DFT results

Calculations on Y3LuCo4 in #8 with PET-MAD-S 1.6 (machine-learned potential) yield an average volume per atom of 19.7 A^3/atom.
With HSE06, we obtain for Nb2Pt in I4/mcm (at 6 GPa) an average volume per atom of 17.1 A^3/atom.